1. intermetallic ScTi2W (P4/mmm): r2SCAN Sc-projected spin moment magnitude from a calculation with spin-orbit coupling 0.48 μ_B, Ti-projected spin moment magnitude from a calculation with spin-orbit coupling 0.36 μ_B, W-projected spin moment magnitude from a calculation with spin-orbit coupling 0.18 μ_B, total spin mag. moment incl. SO coupling 1.58 μB per formula unit
2. pyrite-type ZnF2: r2SCAN mean Zn Bader volume 8.6 Å^3, mean F Bader volume 11.5 Å^3
3. Sc4InC2As (P-6m2): r2SCAN elastic constant C11 185 GPa, elastic constant C12 67.7 GPa, elastic constant C13 44.2 GPa, elastic constant C33 213 GPa, elastic constant C44 55.4 GPa
4. ordered Rb1.5K0.5PdAs (Pm): r2SCAN+rVV10 D(EF) 0.31 per eV per atom
5. ordered RhGe0.5Si0.5 (Pmn21): r2SCAN formation energy -0.69 eV per atom
6. zirconium titanium cobalt arsenide (Zr2TiCo4As4) (Pm): r2SCAN net magnetic moment μ 0.00 μ_B/atom
7. intermetallic SrRh3Sn2 (P6/mmm): r2SCAN EFG Vzz (Sn) -14.9 ×10²¹ V/m², EFG asymmetry parameter η at the Sn site 0.00
8. MgHfAu2 (Fm-3m): r2SCAN elastic constant C11 164 GPa, elastic constant C12 120 GPa, elastic constant C44 54.4 GPa